According to DFT (r2SCAN), a (101) thin film of Co3Ni2Al5 (approximately 11 Å thick, {510} in cubic notation, with indium replacing the outermost aluminum) has a density of states within about 0.2 eV of the Fermi level of 0.412 states/eV per atom, a spin polarisation near the Fermi level of 2.85 % and a largest spin moment on one atom of 1.765 μB.

According to DFT (LDA), the (11-20) surface of IrCo2Ni (P-6m2) (7.8 Å film) (remark: doubtful: it includes the strain energy of another functional's geometry) has a surface energy of 3.32 J/m².

According to DFT-PBEsol, Nb substituting for Fe in FeCo2Ga (Fm-3m) (1 in 8) has a net spin moment of the cell of 36.88 μB and a largest spin moment on one atom of 2.819 μB.

According to DFT-PBEsol, Al substituting for Mn in orthorhombic lithium manganese phosphate (Cmcm) (substitution level 1/4) (remark: not the ground state) has a substitution energy of -1.22 eV.

At the DFT-PBEsol level, Cd substituting for Ga in Mg6ZnGa (Amm2) (1 in 8) (remark: doubtful) shows a substitution energy of -0.07 eV.

At the DFT (LDA) level, the (10-10) surface of Al2GaB3N6 (P31m) (12.8 Å film) (remark: doubtful: it includes the strain energy of another functional's geometry) shows a surface energy of 0.96 J/m².

According to optPBE-vdW, the (100) surface of ZrTiPd (I4mm) (7.9 Å film) has a work function of 3.93 eV.

At the DFT (r2SCAN) level, Li3PTe2Se2 (Pc) (remark: doubtful) shows a mean electron mass of 0.69 electron masses.

At the HSEsol level, orthorhombic La2Pd4InAl3 (C222) shows a density of states within about 0.4 eV of the Fermi level of 0.548 states/eV per atom.

At the optB88-vdW level, a neutral B interstitial in CaRh6Ge3Sb (P-6m2) (33-atom cell) shows a density of states within about 0.4 eV of the Fermi level of 0.399 states/eV per atom.

According to hybrid DFT (HSE06), the (100) surface plane of monoclinic InAu5Sb2 (P21/m) (thickness t = 9.7 Å) has a density of states within about 0.2 eV of the Fermi level of 0.321 states/eV per atom.

According to hybrid DFT (HSE06), the (110) surface plane of tetragonal Sc5ZrIn4 (P4/mmm) (thickness t = 4.6 Å) has a computed band gap of 0.00 eV.